{"formula": "brookite TiO2 with 2 substitutional La_Ti and 1 V_O in 16 formula units", "case": "lowest arrangement found, stress-free", "xc": "r²SCAN+rVV10", "remark": "this method missed its lab check; the rutile cell is partly reconstructed; the rutile cell can't hold a distortion that may lower it; the brookite cell is partly reconstructed; these methods wrongly put other TiO2 phases below rutile; the brookite cell's phonons weren't tested", "energy relative to the rutile phase [meV per formula unit]": -57.5}
{"formula": "dissociative (e,2e) reaction of gas-phase OsH2 leading to neutral OsH and the H⁺ ion", "xc": "PBE0-D3(BJ)//ωB97X-D3(BJ)", "remark": "not checked against measurements", "thermochemical threshold energy at 0 K [eV]": 16.49}
{"formula": "amorphous In-Ga-Zn oxide (In:Ga:Zn = 1:3:2)", "case": "Ga atom (bonded to 5 O; 2.63 Å from the defect) at interstitial H (charge +1; as a hydroxyl; nearest metals Zn at 2.4 Å, Zn at 2.5 Å, In at 2.6 Å, Ga at 2.6 Å and In at 2.7 Å)", "xc": "r2SCAN", "remark": "such values missed their lab check; a learned potential made the glass", "quadrupole coupling C_Q of ⁷¹Ga [MHz]": -8.6, "field-gradient asymmetry η": 0.53}
{"formula": "iron–rhenium neutral-atom pair in isolation", "case": "lowest electronic state found, spin-unrestricted", "xc": "scalar-relativistic r²SCAN", "net number of unpaired spins (0.3 Å apart)": 3, "net number of unpaired spins (0.35 Å apart)": 3, "net number of unpaired spins (0.4 Å apart)": 1, "net number of unpaired spins (0.45 Å apart)": 1, "net number of unpaired spins (0.5 Å apart)": 3, "net number of unpaired spins (0.6 Å apart)": 5}
{"formula": "clean (0001) facet of Ru", "case": "reaction Ru(tmm)(CO)3 → Ru(tmm)(CO)2* + CO* (Ru(tmm)(CO)3 = tricarbonyl(trimethylenemethane)ruthenium) at a full inhibitor layer of 1-hexyne (bound by BuCCH → C6H9* + ½ H2; 6.3 per nm²), less one molecule per cell,, 1.57 nm² cell, gas at 10 Pa", "xc": "transition-state theory on optB88-vdW//r²SCAN+rVV10", "remark": "not checked against measurements; from a constrained structure, not a true saddle; other bonds change too; the top may be a constrained point on the way into the layer; with estimated vibrations", "log10 of the rate constant of the reaction from the adsorbed state in s⁻¹ (250 °C)": -24.7}
{"formula": "TaF3Cl2 → TaF3Cl + Cl (gas phase)", "xc": "r²SCAN-D4//ωB97X-D3(BJ)", "remark": "not checked against measurements", "bond dissociation energy at 0 K [eV]": 4.29}
{"formula": "2H-WSe2", "sg": "P63/mmc", "case": "O on Se's site next to a vacancy of W, 2H polytype, at the measured lattice, charge 0, Cs symmetry, atom: the defect's O, with 2 W as neighbours", "xc": "r2SCAN", "remark": "the ground state's spin is unsure", "single-atom (Einstein) wavenumber (stiffest axis, with all other atoms held) [cm-1]": 584, "single-atom (Einstein) wavenumber (middle axis, with all other atoms held) [cm-1]": 441, "single-atom (Einstein) wavenumber (softest axis, with all other atoms held) [cm-1]": 305}
{"formula": "the reaction Me-amd* → CH3NC(CH3)NCH2* + H* on Al/Co-terminated CoAl(110)", "case": "Me-amd: N,N'-dimethylacetamidinate", "xc": "harmonic transition-state theory on optB88-vdW//rev-vdW-DF2", "remark": "the same calculation in rev-vdW-DF2 missed its lab check on barriers; the program warned about an electronic state", "log10 of the forward rate constant in s⁻¹ (200 °C)": 7.9, "log10 of the forward rate constant in s⁻¹ (300 °C)": 8.6, "log10 of the forward rate constant in s⁻¹ (400 °C)": 9.0, "log10 of the backward rate constant in s⁻¹ (300 °C, per site at unit coverages)": 5.4}
{"formula": "monoclinic HfO2", "case": "Ag_i diffusion, path: the lowest for long-range travel within one plane, charge +2", "xc": "r2SCAN", "remark": "not checked against measurements", "migration barrier [eV]": 2.88}
{"formula": "In2Au2Sr", "sg": "Pnma, orthorhombic", "case": "r2SCAN structure, axes b < a < c", "xc": "r²SCAN+SOC", "mean Fermi velocity [×10⁵ m/s]": 5.68}
{"formula": "amorphous Ta2O5 with 4.7 OH per 100 Å² of surface", "case": "reaction Ru(chd)(CO)3 → Ru(chd)(CO)2* + CO (Ru(chd)(CO)3 = tricarbonyl(1,3-cyclohexadiene)ruthenium), 1.27 nm² cell, gas at 10 Pa", "xc": "transition-state theory on HSE06-D3(BJ)//r²SCAN+rVV10", "remark": "r2SCAN+rVV10 missed its lab check on sticking probabilities; a lower path may exist; one patch of a glass that a learned potential made; the slab has a lower form", "log10 of the net rate per site in s⁻¹, ignoring competing reactions (150 °C)": -6.8, "log10 of the net rate per site in s⁻¹, ignoring competing reactions (250 °C)": -5.5, "log10 of the net rate per site in s⁻¹, ignoring competing reactions (350 °C)": -4.8, "log10 of the net rate per site in s⁻¹, ignoring competing reactions (450 °C)": -4.3}
{"formula": "bromine–tantalum neutral-atom pair in isolation", "case": "lowest electronic state found", "xc": "scalar-relativistic r²SCAN", "energy of the next electron configuration found above the lowest (2.2 Å apart) [eV]": 0.23}
{"formula": "wurtzite BeO", "case": "H_i center, charge +1", "xc": "r2SCAN", "remark": "such values missed their lab check", "initial-state O 1s binding-energy shift from the perfect crystal (one atom 1.0 Å from the defect's centre) [eV]": 2.22, "initial-state O 1s binding-energy shift from the perfect crystal (mean over 3 atoms 2.1 Å from the defect's centre) [eV]": 0.93, "initial-state O 1s binding-energy shift from the perfect crystal (mean over 6 atoms 2.8 Å from the defect's centre) [eV]": 0.59, "initial-state O 1s binding-energy shift from the perfect crystal (one atom 3.5 Å from the defect's centre) [eV]": 1.46}
{"formula": "F transfer from adsorbed PF2 to the Ni/Si-terminated NiSi(010) surface (unit cell with b < a < c) to give PF* and F*", "xc": "RPBE//rev-vdW-DF2", "remark": "not checked against measurements", "reaction energy (each species adsorbed separately) [eV]": -1.28}
{"formula": "(0001) surface of β-Si3N4 with NH2 and NH coverages of 6.0 and 6.0 nm⁻²", "case": "O atom (in C13H17HfO; bonded to C and Hf; accepting an H bond from N) of the adsorbed product of the step N-H* + Hf(MeCp)2Me(OMe) → N-Hf(MeCp)2(OMe)* + CH4, coverage 0.67 per nm²", "xc": "r²SCAN ΔSCF on r²SCAN+rVV10 geometries", "remark": "not checked against measurements; the product may have lower forms", "core-level O 1s binding-energy shift (relative to O bonded to C and Hf in gaseous Hf(MeCp)2Me(OMe)) [eV]": -0.85, "initial-state part of the O 1s shift (relative to O bonded to C and Hf in gaseous Hf(MeCp)2Me(OMe)) [eV]": 0.05, "final-state (screening) part of the O 1s shift (relative to O bonded to C and Hf in gaseous Hf(MeCp)2Me(OMe)) [eV]": -0.90}
{"formula": "Si2N2O on Si(001)", "case": "Si dangling bond (backed by three Si, a centre of the Pb family) near the interface, 0.8 Å into the Si from interface 1, total charge 0, reaction: Si-H + H′2 → Si-H′ + HH′", "xc": "HSE06 + transition-state theory with a kT/h prefactor", "remark": "one path at one site in one model; this method missed its lab check", "log10 of the zero-point-corrected forward rate per second (at 125 °C)": -16.9, "log10 of the zero-point-corrected forward rate per second (at 400 °C)": -4.5, "log10 of the zero-point-corrected reverse rate per second (at 125 °C)": -18.2, "log10 of the zero-point-corrected reverse rate per second (at 400 °C)": -5.2}
{"formula": "Os", "sg": "P6_3/mmc, hexagonal", "case": "freestanding [0001]-oriented nanowire, 1.24 nm in diameter,, 37 atoms per repeat", "xc": "RPBE on rescaled r²SCAN geometries", "remark": "this method missed its lab check on elements' work functions", "work function [eV]": 4.84}
{"formula": "aqueous reaction HF + H14F2Si10 (SMILES F[Si]1(F)[SiH]2[SiH2][SiH]3[SiH2][SiH]([SiH2]2)[SiH2][SiH]1[SiH2]3) → H15F3Si10 (SMILES F[Si](F)(F)[SiH]1[SiH2][SiH]2[SiH2][SiH2][SiH2][SiH]([SiH2]2)[SiH2]1)", "case": "undissociated molecules at 1 mol/L in pure water, no explicit solvent", "xc": "r²SCAN-D4/SMD//B3LYP-D4", "remark": "checked against only a few measurements; the continuum hydrates HF too weakly", "Gibbs energy of reaction at 25 °C [kJ/mol]": -107.3}
{"formula": "amorphous InGaZnO4", "case": "O atom (bonded to 3 In and 2 Ga; 3.79 Å from the defect) at an O vacancy (charge 0; the missing O was bonded to 2 In, 1 Ga and 1 Zn; nearest metals In at 2.1 Å, Zn at 2.2 Å, In at 2.3 Å, Ga at 2.4 Å and Zn at 3.3 Å)", "xc": "HSE06 on r²SCAN geometries", "remark": "such values missed their lab check; a learned potential made the glass", "quadrupole coupling C_Q of ¹⁷O [MHz]": -3.08}
{"formula": "gaseous MoO(OEt)⁺", "case": "triplet, cation of: ethoxooxomolybdenum", "xc": "PBE0-D3(BJ)//ωB97X-D3(BJ)", "remark": "the singlet is spin-contaminated, so the true gap is probably about twice this", "electronic energy of the singlet relative to the triplet [eV]": 0.29}
{"formula": "the gas-phase dissociation YBr2 → YBr + Br", "xc": "ωB97M-V//ωB97X-D3(BJ)", "remark": "not checked against measurements", "bond dissociation energy at 0 K [eV]": 4.17}
{"formula": "zincblende ZnTe", "case": "Ta_Zn center, with the pure elements as reservoirs", "xc": "rev-vdW-DF2 with HSE06 band edges", "remark": "not checked against measurements", "formation energy with Fermi level in mid gap [eV]": 3.34, "most stable charge with Fermi level in mid gap [e]": 1}
{"formula": "ordered Hf0.5Zr0.5O2", "sg": "Pc, monoclinic", "case": "N_O–V_O pair, polar orthorhombic phase, Hf and Zr in alternate (001) planes, charge 0, spin 1/2, on the O site with 1 Hf and 2 Zr at a mean 2.11 Å and the O site with 2 Hf and 2 Zr at a mean 2.19 Å, about C1 symmetry, nucleus: Hf with 5 O at 2.08 to 2.19 Å and 1 N at 2.13 Å, 3.93 Å from the atom with the most spin", "xc": "HSE06", "remark": "the isotropic part lacks core polarization", "isotropic ¹⁷⁷Hf hyperfine coupling a [MHz]": 55.4, "axial ¹⁷⁷Hf hyperfine coupling b (A∥ = a + 2b) [MHz]": 6.75}
{"formula": "amorphous In-Ga oxide (In:Ga = 3:1)", "case": "O atom (bonded to 4 In; 3.80 Å from the defect) at interstitial H (charge +1; as a hydroxyl; nearest metals In at 2.7 Å, In at 2.8 Å, In at 2.8 Å, Ga at 3.0 Å and In at 3.2 Å)", "xc": "HSE06 on r²SCAN geometries", "remark": "such values missed their lab check; a learned potential made the glass; includes a lasting rearrangement of the glass", "quadrupole coupling C_Q of ¹⁷O [MHz]": 2.35}